Computed values

compound, space group, system, method, remark, calculated band gap [eV]
VPt3Zn2, -, "(110) film, thickness ≈ 8 Å, indexed as {110} in the underlying tetragonal cell, Pd substituted for the outermost Pt", HSE06, -, 0.00
orthorhombic Hg6Zn5CdSe4Te8, No. 42, -, PBEsol, -, 0.00
monoclinic BaCuCoF6(100) slab, No. 5, 8.4 Å thick film, HSE06, doubtful, 1.43
orthorhombic Y6Rh5Ga(001) slab, No. 71, 14.5 Å thick film, HISS, -, 0.00
hexagonal Rh3Cu(11-20) slab, No. 187, 8.0 Å thick film, HSE06, -, 0.00
WIrCo2, -, "(010) film, ~9 Å thick ({10-10} of the parent hexagonal lattice), outermost Ir replaced by Rh", SOGGA, -, 0.00
tetragonal EuHBr(100) slab, No. 129, 10.1 Å thick film, TASK, -, 1.10
cubic Ba2HfZrO6, No. 225, -, LDA, -, 3.30
YGaGe, P3m1, "(11-20) surface, 6.2 Å film", HSE06, -, 0.00
KLiS, -, "(100) film, thickness ≈ 13 Å, Rb substituted for the outermost K", HSE06, -, 3.20
Rb2K2CdP2, R-3m, "(11-20) surface, 14.5 Å film", HSE06, -, 0.94
Pt3Sn4, C2/m, -, HSE12s, -, 0.00